Crystal, Symmetry, Theory, Result
rock-salt yttrium monosulfide, -, WC, density of states within about 0.2 eV of the Fermi level 0.438 states/eV per atom; mean Fermi velocity 9.004 10⁵ m/s
Hf3NbN4, "Pm-3m, cubic", AM05, density of states within about 0.2 eV of the Fermi level 0.396 states/eV per atom
body-centered cubic tungsten, -, r2SCAN, density of states within about 0.2 eV of the Fermi level 0.428 states/eV per atom; mean Fermi velocity 8.502 10⁵ m/s
SmMn2AlAs, I4mm, r2SCAN, density of states within about 0.2 eV of the Fermi level 1.411 states/eV per atom; spin polarisation near the Fermi level 36.07 %; largest spin moment on one atom 5.228 μB